Calculations on Fe2CoGe in P4/mmm with PET-OMat-S (machine-learned potential) yield a B_0 of 151 GPa.

Calculations on YAlSn in P-6m2 with HSE06 yield a B_0 of 69 GPa.

With MACE-MPA-0 (machine-learned potential), we obtain for Ti2NiAl8 in P4/mmm a B_0 of 115 GPa.

Calculations on MgScPtZn in F-43m with PET-MAD-S 1.6 (machine-learned potential) yield a B_0 of 97 GPa.

Calculations on Au4SiP in R-3m with PBEsol yield a B_0 of 131 GPa.

Calculations on RbKCaH4 in I4mm with PBEsol yield a B_0 of 20 GPa.

With PET-OMat-S (machine-learned potential), we obtain for NbNi2In in Fm-3m a B_0 of 169 GPa.

Calculations on In2AlAs2Bi in Imm2 with PET-OMat-S (machine-learned potential) yield a B_0 of 45 GPa.